{"formula": "Au5MgSr", "sg": "I-4m2", "case": "(100) slab, 7.1 Å slab", "xc": "mBEEF", "remark": "doubtful: it includes the strain energy of another functional's geometry", "specific surface energy [J m⁻²]": 0.8}
{"formula": "Zr2C", "sg": "R-3m", "case": "(11-20) surface, 8.3 Å film", "xc": "DFT-PBEsol", "specific surface energy [J m⁻²]": 2.6}